* Si2GeSn (R3m), +4.5% shear strain between [11-20] and [0001]: PET-OMat-S (machine-learned potential) E_strained − E_unstrained 5.362 meV/atom, stress in shear 1.513 GPa
* cubic WMoO6 (Fm-3m), +1.2% equibiaxial strain in (001): r2SCAN meta-GGA E_strained − E_unstrained 6.664 meV/atom, average of the two in-plane principal stresses (tension taken as positive) 7.028 GPa
* monoclinic Cs2Ge2Cl3Br3 (Cm), -1.2% equibiaxial strain in (001): DFT-LDA E_strained − E_unstrained 1.918 meV/atom, average of the two in-plane principal stresses (tension taken as positive) -0.814 GPa
* orthorhombic W3MoS4Se4 (Pmm2), -1% equibiaxial strain in (010): GFN1-xTB (tight binding) E_strained − E_unstrained 2.389 meV/atom, average of the two in-plane principal stresses (tension taken as positive) -2.158 GPa
* trigonal Al2NP (P3m1), -2% equibiaxial strain in (11-20): GGA-PBE E_strained − E_unstrained 9.113 meV/atom, average of the two in-plane principal stresses (tension taken as positive) -4.817 GPa
* orthorhombic Na9Ga4 (Cmcm), -1.5% equibiaxial strain in (001): r2SCAN meta-GGA E_strained − E_unstrained 1.858 meV/atom, average of the two in-plane principal stresses (tension taken as positive) -0.761 GPa
* monoclinic ZrTi3Si4 (Pm), -2% strain applied along the [010] axis: MACE-MPA-0 (machine-learned potential) E_strained − E_unstrained 3.924 meV/atom, uniaxial stress (+ tensile, − compressive) -3.966 GPa
* monoclinic TiCrN2 (P2/m), +1.5% shear, axes [001] and [010]: MACE-MPA-0 (machine-learned potential) E_strained − E_unstrained 0.743 meV/atom, stress in shear 1.793 GPa
* tetragonal Pb2ZrTiO6 (PZT 50/50) (I4mm), -0.8% equibiaxial strain in (001): GGA-PBEsol E_strained − E_unstrained 1.182 meV/atom, average of the two in-plane principal stresses (tension taken as positive) -1.742 GPa
* In4GaSb5 (Cm), +1.2% biaxial strain in the (001) plane: SevenNet-l3i5 (machine-learned potential) E_strained − E_unstrained 1.577 meV/atom, average of the two in-plane principal stresses (tension taken as positive) 0.597 GPa
* monoclinic Sc2InAlN4 (P2/m), -1.5% equibiaxial strain in (001): MACE-MPA-0+D3(BJ) (machine-learned potential) E_strained − E_unstrained 8.029 meV/atom, average of the two in-plane principal stresses (tension taken as positive) -8.200 GPa
* 2H-tin(IV) sulfide (P-3m1), -1.2% strain applied along the [1-100] axis: PBE+D3 E_strained − E_unstrained 1.196 meV/atom, uniaxial stress (+ tensile, − compressive) -1.370 GPa
* IrCu (P-6m2), -1.5% uniaxial strain along [1-100]: PET-MAD-S 1.6 (machine-learned potential) E_strained − E_unstrained 3.094 meV/atom, uniaxial stress (+ tensile, − compressive) -5.109 GPa
* orthorhombic dinickel germanide, -2% equibiaxial strain in (100): PET-OMat-S (machine-learned potential) E_strained − E_unstrained 6.659 meV/atom, average of the two in-plane principal stresses (tension taken as positive) -4.237 GPa
* rhombohedral ScGaN2 (R-3m), +1.5% strain applied along the [11-20] axis: SevenNet-l3i5 (machine-learned potential) E_strained − E_unstrained 1.217 meV/atom, uniaxial stress (+ tensile, − compressive) 2.352 GPa
* tetragonal HfTiO4 (hafnium titanate) (P-42_1m), -0.5% strain applied along the [100] axis: PET-OMAD-S (machine-learned potential) E_strained − E_unstrained 0.045 meV/atom, uniaxial stress (+ tensile, − compressive) -0.395 GPa
* tetragonal Pb2Zn3P2O2 (I4/mmm), -1.2% strain applied along the [100] axis: PBE+D3(BJ) E_strained − E_unstrained 0.897 meV/atom, uniaxial stress (+ tensile, − compressive) -1.451 GPa
* rhombohedral GeSi4 (R-3m), -0.75% strain applied along the [1-100] axis: GFN1-xTB (tight binding) E_strained − E_unstrained 0.454 meV/atom, uniaxial stress (+ tensile, − compressive) -0.876 GPa
* rhombohedral La2NP (R-3m), -4.5% equibiaxial strain in (0001): PET-MAD-S 1.6 (machine-learned potential) E_strained − E_unstrained 46.98 meV/atom, average of the two in-plane principal stresses (tension taken as positive) -8.305 GPa
* zinc blende indium(III) phosphide (F-43m), under biaxial strain of +2.4% in the (110) plane, other dimensions fixed: GFN1-xTB (tight binding) E_strained − E_unstrained 13.95 meV/atom, average of the two in-plane principal stresses (tension taken as positive) 3.322 GPa
* hexagonal Cu2InGaO4 (P-6m2), -0.75% strain applied along the [0001] axis: r2SCAN+D4 E_strained − E_unstrained 0.753 meV/atom, uniaxial stress (+ tensile, − compressive) -2.632 GPa
* ScGaAl2N4 (P-42m), +0.8% biaxial strain in the (001) plane: GGA-PBE E_strained − E_unstrained 0.868 meV/atom, average of the two in-plane principal stresses (tension taken as positive) 1.529 GPa
* In2Ga3N5 (C2), -1% uniaxial strain along [010]: PET-MAD-S 1.6+D3(BJ) (machine-learned potential) E_strained − E_unstrained 0.515 meV/atom, uniaxial stress (+ tensile, − compressive) -1.258 GPa
* In5P3As2 (I-4m2), +0.5% uniaxial strain along [100]: GGA-PBE E_strained − E_unstrained 0.152 meV/atom, uniaxial stress (+ tensile, − compressive) 0.366 GPa